r2SCAN meta-GGA predicts that N replacing C (NC) (next to 1 Si and 3 Ti) in trigonal WTiSi3C5 (P3m1) (1/20 substitution) (remark: doubtful: the cells may differ in a second way, such as a distortion that only some of them made, so their differences needn't come from the stated change) has a substitution energy of -2.6 eV.
GGA-PBEsol predicts that a (001)-oriented surface of orthorhombic LuGaO3 (film thickness 10.3 Å) has a surface energy of 1.5 J/m2.
r2SCAN meta-GGA gives Rb2Ba2AsSb (P4mm) a calculated band gap of 1.1 eV.
HSE06 hybrid DFT gives Cd substituting for Ag in Y2RuAgC (P4/mmm) (1 in 6) a substitution energy of -0.2 eV.
PET-OMat-S (machine-learned potential) gives a (10-10)-oriented surface of trigonal Cs2Sb2Al2O7 (P-3m1) (film thickness 9.9 Å) a surface energy of 0.9 J/m2.
MACE-MPA-0 (machine-learned potential) gives a (110)-oriented surface of tetragonal intermetallic NiAu (P4/nmm) (film thickness 8.0 Å) a surface energy of 1.3 J/m2.
r2SCAN meta-GGA gives Ga replacing Al (GaAl) in tetragonal intermetallic Rh3CuAl2 (P4/mmm) (1/8 substitution) a lattice constant a of 2.970 Å, a lattice constant c of 8.877 Å, a mean distance from the doped site to its 14 nearest neighbours of 2.742 Å and a change in volume per atom of 0.186 %.
DFT-LDA gives a neutral H interstitial (H(i)) in trigonal calcium copper zinc phosphide (Ca3Cu2Zn2P4) (P-3m1) (cell size N_atoms = 44) a calculated gap between filled and empty levels of 0.000 eV.
r2SCAN meta-GGA predicts that Ge substituting for Sb in ZrRuSb (F-43m) (1 in 8) has a density of states within about 0.4 eV of the Fermi level of 1.087 states/eV per atom.
GGA-PBEsol gives As replacing Te (AsTe) in monoclinic francium zinc telluride (Fr2ZnTe2) (C2/c) (1/12 substitution) a substitution energy of 1.9 eV.
r2SCAN meta-GGA predicts that a neutral vacant As site (VAs) in tetragonal chromium cobalt arsenide (CrCo5As) (P4/mmm) (cell size N_atoms = 28) has a mean outward shift of the defect site's first shell of neighbours of -0.256 Å and a largest shift of a host atom of 0.259 Å.
GGA-PBEsol predicts that vanadium replacing Pt in cubic intermetallic PtCu3 (Pm-3m) (1/8 substitution) has a density of states within about 0.4 eV of the Fermi level of 0.514 states/eV per atom, a spin polarisation near the Fermi level of 12.80 % and a largest spin moment on one atom of 1.707 μB.
MACE-MPA-0 (machine-learned potential) gives a (001)-oriented surface of orthorhombic intermetallic Ti6Co5Cu (Immm) (film thickness 6.3 Å) a surface energy of 2.0 J/m2.
GGA-PBEsol predicts that a neutral Pd-on-In antisite defect (PdIn) in tetragonal intermetallic RhPd2In4 (I4/mmm) (cell size N_atoms = 28) has a density of states within about 0.4 eV of the Fermi level of 0.450 states/eV per atom.
HSE06 hybrid DFT predicts that a (100)-oriented surface of tetragonal intermetallic ZrTiZnGa (I-4m2) (film thickness 8.3 Å) (remark: doubtful: it includes the strain energy of another functional's geometry) has a surface energy of 1.7 J/m2.
BEEF-vdW predicts that Ni replacing Pt (NiPt) in L12 Fe3Pt (Pm-3m) (1/8 substitution) has a density of states within about 0.4 eV of the Fermi level of 1.091 states/eV per atom, a spin polarisation near the Fermi level of -59.75 %, a net spin moment of the cell of 68.25 μB and a largest spin moment on one atom of 2.756 μB.
PET-OMat-S (machine-learned potential) predicts that cubic cesium indium bismuth iodide (Cs2InBiI6) (Fm-3m) has a formation energy of -1.0 eV/atom.
r²SCAN+rVV10 gives a (0001)-oriented surface of rhombohedral intermetallic RuIr2Co2 (R-3m) (film thickness 10.5 Å) (remark: doubtful: it includes the strain energy of another functional's geometry) a surface energy of 2.2 J/m2.
RS-DDH gives Ni substituting for Li in Na2Li2SrP2 (R-3m) (1 in 14) (remark: doubtful) a calculated widest gap near the Fermi level of 1.787 eV and a calculated gap between filled and empty levels of 1.787 eV.
GGA-PBEsol gives tetragonal intermetallic Ca3Pd2Ag (P4/mmm) a density of states within about 0.4 eV of the Fermi level of 0.409 states/eV per atom.
GGA-PBEsol gives Sr substituting for Ba (site 2 of 2) in Ba3Cu4P4 (P-3m1) (1 in 9) a substitution energy of -0.1 eV.
r2SCAN meta-GGA gives monoclinic lead cadmium tin telluride (PbCdSn2Te4) (P2/m) a lattice constant a of 7.734 Å, a lattice constant b of 4.499 Å and a lattice constant c of 7.787 Å.
HSE06 hybrid DFT gives As substituting for Pb (9-fold site) in Th5Pb4 (P63/mcm) (1 in 16) a density of states within about 0.4 eV of the Fermi level of 0.565 states/eV per atom.
vdW-DF-cx predicts that La4CoBi2 (Cmmm) has a formation energy of -0.6 eV/atom.
HSE06 hybrid DFT predicts that a (001)-oriented surface of orthorhombic intermetallic ScZr2Co (Pnma) (film thickness 8.5 Å) has a work function of 3.9 eV.
SCAN+rVV10 gives Al replacing Sn (AlSn) in trigonal NbSnS2Se2 (P-3m1) (1/4 substitution) (remark: doubtful: it includes the strain energy of another functional's geometry) a substitution energy of -1.7 eV.
vdW-DF predicts that the (110) surface of IrCo2Ga (F-43m) (8.2 Å film) has a work function of 4.7 eV.
PET-OMAD-S (machine-learned potential) gives monoclinic intermetallic Pd5Pt3Zn3 (Cm) a volume of 14 Å³/atom.
HSE06 hybrid DFT predicts that a (11-20)-oriented surface of rhombohedral intermetallic Pt3Ni (R-3m) (film thickness 8.2 Å) has a density of states within about 0.2 eV of the Fermi level of 0.392 states/eV per atom, a spin polarisation near the Fermi level of -34.63 % and a largest spin moment on one atom of 1.441 μB.
revTPSS predicts that a 2D sheet of hexagonal molybdenum telluride (MoTe2) (P-6m2) (N = 2 layers) has a hole mass (harmonic mean over directions) of 0.651 m_e.
GGA-PBEsol gives Ag replacing Pt (AgPt) (next to 8 Cu and 4 Pt) in monoclinic intermetallic Pt5PdCu6 (P2/m) (1/10 substitution) a lattice constant a of 4.452 Å, a lattice constant b of 5.502 Å, a lattice constant c of 6.530 Å, a mean distance from the doped site to its 12 nearest neighbours of 2.677 Å and a change in volume per atom of 0.322 %.
r2SCAN meta-GGA predicts that Rh substituting for Ga in zinc-blende GaSb (F-43m) (1 in 16) has a substitution energy of 1.3 eV.